Simulation summary

GGA-PBE predicts that LuYSc$_2$O$_6$ in P4/mmm has an E$_f$ of -2.99 eV atom⁻¹. PET-OMat-S (machine-learned potential) gives RbKLu$_2$S$_4$ in C2/m (remark: without LO-TO splitting) a maximum zone-center phonon frequency (no LO-TO splitting) of 273 cm^-1.